First-principles data

crystal, case, functional, remark, result
180°-twisted SnSe2 bilayer with AbC CbA stacking, "strain: -4% biaxial, stacking order: bottom → top, anions: uppercase", HSE06-D3(BJ) on r2SCAN+rVV10 geometries, "not checked against measurements; sensitive to the layer spacing, which this method didn't relax", relative stacking energy (AbC AcB set to zero) 122.17 meV per unit cell
180°-twisted PtSe2 bilayer with AbC CbA stacking, "strain: -2% biaxial, stacking order: bottom → top, anions: uppercase", r2SCAN+rVV10, not checked against measurements, relative stacking energy (AbC AcB set to zero) 93.90 meV per unit cell; vdW gap d_vdW (atomic plane to atomic plane) 3.861 angstrom
180°-twisted ZrSe2 bilayer with AbC CbA stacking, "strain: -2% biaxial, stacking order: bottom → top, anions: uppercase", HSE06-D3(BJ) on r2SCAN+rVV10 geometries, "not checked against measurements; sensitive to the layer spacing, which this method didn't relax", relative stacking energy (AbC AcB set to zero) 114.74 meV per unit cell